Simulation summary

AgTeS [P1] was studied in DFT (PBEsol) (remark: doubtful: the cell and its end members may not have kept one structure), where its energy of mixing from AgS2 and AgTe2 in the Cc structure equals 53.91 meV/atom.